First-principles data

DFT (r2SCAN) predicts that orthorhombic BaHfCuAs3 (space group Cmcm) has an electrons per atom (filled shells, Ba 5p) of 6.0, a band centre from the Fermi level (filled shells, Ba 5p) of -13.70 eV, an electrons per atom (filled shells, Hf 5d) of 2.8, an electrons per atom (filled shells, Cu 3d) of 9.7, a band centre from the Fermi level (filled shells, Cu 3d) of -3.36 eV and an electrons per atom (filled shells, As 4s) of 1.7.
DFT (r2SCAN) predicts that tetragonal Ca2Zn7Al (space group P-4m2) (remark: metallic, and in good metals electrons carry most of the heat) has a bulk over shear modulus of 2.64, a longitudinal sound speed of 4.36 km/s, a transverse sound speed of 2.19 km/s, a mean sound speed of 2.45 km/s, a Debye temperature of 275 K and a minimum lattice thermal conductivity of 0.69 W/(m K).
r2SCAN+rVV10 gives Sn3Se (space group Pmm2) a reflectance (450 nm) of 69 %, a reflectance (550 nm) of 65 %, a reflectance (633 nm) of 62 % and a reflectance (650 nm) of 61 %.
DFT (r2SCAN) predicts that trigonal TlCrPuO6 (space group P-31c) has an energy of formation of -2.03 eV/atom.
r2SCAN+rVV10 predicts that 3R-NbS2 has an elastic constant (C11) of 191 GPa, an elastic constant (C12) of 62.1 GPa, an elastic constant (C13) of 7.8 GPa, an elastic constant (C33) of 47.3 GPa, an elastic constant (C44) of 11.2 GPa and an elastic constant (C14) of 2.6 GPa.
r2SCAN+rVV10 gives tetragonal Pr9Sb5O5 (space group P4/n) a resistivity times mean free path along worst axis of 143 ×10⁻¹⁶ Ω m².
DFT (r2SCAN) gives orthorhombic YIr2Ga3 (space group Cmcm) an absorption of a small sphere in water (400 to 700 nm) of 19 μm²/μm³ and an absorption of a small sphere in water (700 to 1350 nm) of 5.6 μm²/μm³.
DFT (r2SCAN) gives tetragonal LaRhSn3 (space group I4mm) an elastic constant (C11) of 137 GPa, an elastic constant (C12) of 49.9 GPa, an elastic constant (C13) of 59.2 GPa, an elastic constant (C33) of 130 GPa, an elastic constant (C44) of 22.2 GPa and an elastic constant (C66) of 35.2 GPa.